We ran HSE06 hybrid DFT on the Mg_Si–Vac_N pair in beta-silicon nitride in P63/m (on the N site with 3 Si neighbours at a mean 1.73 Å, net spin 0 μB at charge +1 and 1 μB at charge 0) (remark: one charge is never the lowest (negative U)) and found that its total mass-weighted distortion ΔQ (+1/0) is 3.92 amu^½ Å and its largest atomic displacement between the +1 and 0 charge states is 0.49 Å. When the reaction CHC* → CH* + C* on Co/Si-terminated CoSi(100) precovered with 12.8 Si per nm² (1.17 nm² cell) is calculated with harmonic transition-state theory on rev-vdW-DF2 (remark: this method missed its lab check on clean surfaces' barriers; the surface itself rearranges; the barrier may be too high, as the path starts above the reactants' lowest state; the products may have a lower form, or attract), the common logarithm of the rate constant of the back reaction in s⁻¹ per site, at 300 °C and unit coverages is 6.2. When gaseous GaEtCl (name: chloro(ethyl)gallium) is calculated with ωB97X-D3(BJ), the Ga–C distance (center to ligand) is 2.014 Å, the Ga–Cl separation is 2.183 Å and the bond angle ∠(C–Ga–Cl) is 114 °. When V_O near the a-Al2O3/a-SiO2 interface (0.6 Å into the amorphous Al2O3 from interface 1, at a site bonded to 1 Al + 1 Si) is calculated with HSE06 hybrid DFT (remark: one site in one model; a lower structure may be missing; this method missed its lab check), the effective U for charge state +1 is -1.25 eV. We ran HSE06 hybrid DFT on polar orthorhombic (space group No. 29) ZrO2 co-substituted with Gd (3.12% of cation sites) and Sc (3.12% of cation sites) plus compensating O-site vacancies (1.56% of O sites) (stress-free, one quasi-random Zr30GdScO63 cell) (remark: not checked against measurements) and found that its B_H is 204 GPa and its polycrystalline shear modulus in the Hill approximation is 100 GPa. We ran HSE06 on r²SCAN geometries on a Zn atom (bonded to 4 O; 3.81 Å from the defect) at an O vacancy holding two H (charge +2; as one H on metal and a hydroxyl; the missing O was bonded to 1 In, 1 Ga and 2 Zn; nearest metals Ga at 1.8 Å, In at 2.1 Å, Zn at 2.4 Å, Zn at 2.5 Å and In at 3.5 Å) in a-InGaZnO4 obtained at a quenching rate of 270 K ps⁻¹ (remark: such values missed their lab check; a learned potential made the glass) and found that its ⁶⁷Zn C_Q is 26.6 MHz. When the step in which adsorbed CH3C(CH2)NC and adsorbed O react to give adsorbed CH3C(CH)NC and adsorbed OH on Ni(111) is calculated with rev-vdW-DF2 (remark: not checked against measurements), the ΔE of reaction with adsorbates at infinite separation is 0.11 eV. We ran PBE0-D3(BJ)//ωB97X-D3(BJ) on the dissociation of gaseous Ni(CO)2(OH2) into Ni(CO)2 and H2O (remark: not checked against measurements) and found that its ΔE_diss(0 K) is 0.50 eV.